Calculated properties

Calculations on the (110) surface of Y2Ir6B [Fm-3m] with DFT-r2SCAN yield a surface energy of 2.41 J/m². With r2SCAN+rVV10, we obtain for AsCuIn₂Te₂ [Cc] a cell volume per atom of 29.3 A^3/atom. With DFT-HSE06, we obtain for Ca₃Ge₃In₂O₁₂ garnet a calculated minimum direct energy gap of 4.62 eV, a calculated electronic band gap E_g with SOC included of 4.61 eV, a ρ_calc of 5.03 g/cc and an energy relative to competing phases of -45 meV atom⁻¹. With DFT-r2SCAN, we obtain for hafnium germanate [I4₁/a] a calculated minimum direct energy gap of 5.05 eV.